Computed values

Formula, Symmetry, Case, Method, Remark, Result
hexagonal BN, -, "V_B-V_N pair, q = -1, S = 1/2, near-C_2v symmetry, at the experimental lattice constants", r2SCAN on HSE06 geometries, -, integrated spin density summed over all B sites 0.01 electrons; integrated spin density summed over all N sites 0.99 electrons
beta-N4Si3, -, "B_Si-C_N pair, net charge +1, electron spin 1/2, host N site with 3 bonds to Si averaging 1.73 Å, symmetry close to C1", PBEsol on HSE06 geometries, -, integrated spin density summed over all B sites 0.01 electrons; integrated spin density summed over all C sites 0.67 electrons; integrated spin density summed over all N sites 0.23 electrons; integrated spin density summed over all Si sites 0.08 electrons
α-quartz O2Si, -, "B_Si-F_O pair, spin-1/2 center with charge -1 and roughly C1 symmetry", r2SCAN on HSE06 geometries, this charge is never the stable one, integrated spin density summed over all B sites 0.01 electrons; integrated spin density summed over all F sites 0.11 electrons; integrated spin density summed over all O sites 0.24 electrons; integrated spin density summed over all Si sites 0.65 electrons
diamond cubic Si, Fd-3m, "B on Si's site next to interstitial Mn, charge +1, spin 5/2, about C3v symmetry", DD-PBE0 on HSE06 geometries, -, integrated spin density summed over all B sites 0.08 electrons; integrated spin density summed over all Mn sites 3.77 electrons; integrated spin density summed over all Si sites 1.16 electrons